DFT results

Formula & Space group & Theory & VB1–VB2 splitting [eV] \\
\hline
In₂SmKBr₆ & #146 & r2SCAN+rVV10 & 0.16 \\
ThGaKCl₆ & #163 & r2SCAN+rVV10 & 0.30 \\
NaMgIrH4 & P21/m & r2SCAN & 0.61 \\
Rb2NaGaI4 & P2/m & r2SCAN+rVV10 & 0.86 \\
KPrTe2 & R-3m & r2SCAN+rVV10 & 0.00 \\
SnSrTe₂ & #166 & r2SCAN+rVV10 & 0.86 \\
SrSiAs₂ & #122 & r2SCAN+rVV10 & 1.38 \\
Cs2RbTlCl4 & P2/m & r2SCAN+rVV10 & 0.87 \\
AcSeI & #129 & r2SCAN+rVV10 & 0.00 \\
C₁₆H₃₂O₄ & #2 & r2SCAN+rVV10 & 0.01 \\
Zn₂CdMgS₄ & #121 & r2SCAN & 0.00 \\
BeLi₄F₆ & #9 & r2SCAN & 0.00 \\